Simulation summary

With DFT (r2SCAN), we obtain for Mo4Pt in R-3m a calculated density of 12.31 g/cm³, an average distance from each atom to its closest neighbor of 2.598 Å, a unit-cell edge length a of 4.470 Å, a unit-cell parameter c of 13.54 Å and a mean distance d$_{avg}$ of the 14 nearest atoms from the Mo site of 2.912 Å. Calculations on Cu$_3$SbSe$_4$ in No. 215 with DFT (r2SCAN) yield a calculated density of 5.759 g/cm³, an average distance from each atom to its closest neighbor of 2.427 Å, a unit-cell edge length a of 5.658 Å and a mean distance d$_{avg}$ of the 4 nearest atoms from the Sb site of 2.617 Å. As measured, Cu3SbSe4 (I-42m) has a density of 6 g/cm³ (298 K, pycnometric). With DFT (r2SCAN), we obtain for Fe$_3$Ge in No. 225 (remark: doubtful) a calculated density of 8.373 g/cm³, an average distance from each atom to its closest neighbor of 2.492 Å and a mean distance d$_{avg}$ of the 12 nearest atoms from the Fe site of 2.620 Å. With DFT (r2SCAN), we obtain for LiZrIn$_6$ in No. 123 a calculated density of 7.304 g/cm³, an average distance from each atom to its closest neighbor of 3.144 Å, a unit-cell edge length a of 6.351 Å, a unit-cell parameter c of 4.436 Å and a mean distance d$_{avg}$ of the 12 nearest atoms from the Li site of 3.148 Å. With DFT (r2SCAN), we obtain for W4Nb3 in R3m a calculated density of 14.45 g/cm³, an average distance from each atom to its closest neighbor of 2.757 Å, a unit-cell edge length a of 4.543 Å, a unit-cell parameter c of 19.56 Å and a mean distance d$_{avg}$ of the 8 nearest atoms from the Nb site of 2.794 Å. Calculations on ZnWO4 in I41/a with hybrid DFT (HSE06) yield a calculated density of 7.416 g/cm³, an average distance from each atom to its closest neighbor of 1.827 Å, a unit-cell edge length a of 4.787 Å, a unit-cell parameter c of 12.24 Å and a mean distance d$_{avg}$ of the 8 nearest atoms from the Zn site of 2.371 Å. In the lab, ZnWO4 (P2/c) shows a density of 7.8 g/cm³ (experimental density). With DFT (r2SCAN), we obtain for HgBiOSe in No. 5 a calculated density of 9.247 g/cm³, an average distance from each atom to its closest neighbor of 2.396 Å, a unit-cell edge length a of 5.593 Å, a b lattice parameter of 5.589 Å, a unit-cell parameter c of 11.83 Å and a ∠(a, c) of the conventional cell of 101.5 °. Calculations on TaVMn$_4$Ga$_2$ in No. 139 with DFT (r2SCAN) (remark: doubtful) yield a calculated density of 8.672 g/cm³, an average distance from each atom to its closest neighbor of 2.641 Å, a unit-cell edge length a of 5.985 Å, a unit-cell parameter c of 6.320 Å, an average distance d$_{avg}$ from Ta to the 14 nearest atoms of 2.815 Å and an average distance d$_{avg}$ from V to the 14 nearest atoms of 2.815 Å. With DFT (r2SCAN), we obtain for BeAg2SnTe4 in I-42m, no. 121 a calculated density of 5.841 g/cm³, an average distance from each atom to its closest neighbor of 2.598 Å, a unit-cell edge length a of 6.087 Å, a unit-cell parameter c of 13.10 Å and an average distance d$_{avg}$ from Ag to the 4 nearest atoms of 2.770 Å. Calculations on Zr3VN2 in Amm2 with DFT (r2SCAN) yield a calculated density of 6.669 g/cm³, an average distance from each atom to its closest neighbor of 2.141 Å, a unit-cell edge length a of 3.199 Å, a b lattice parameter of 7.687 Å, a unit-cell parameter c of 7.141 Å and a mean distance d$_{avg}$ of the 3 nearest atoms from the V site of 2.032 Å. Calculations on NiAs-type MgS with DFT (r2SCAN) yield a calculated density of 2.661 g/cm³, an average distance from each atom to its closest neighbor of 2.601 Å, a unit-cell edge length a of 3.639 Å, a unit-cell parameter c of 6.134 Å and a mean distance d$_{avg}$ of the 6 nearest atoms from the S site of 2.601 Å. Measurements on MgS (cubic, Fm-3m) find a density of 2.68 g/cm³ (theoretical density). With DFT (r2SCAN), we obtain for Ca$_2$AuMg in No. 123 a calculated density of 4.757 g/cm³, an average distance from each atom to its closest neighbor of 3.247 Å, a unit-cell edge length a of 5.218 Å, a unit-cell parameter c of 3.864 Å and a mean distance d$_{avg}$ of the 8 nearest atoms from the Mg site of 3.247 Å.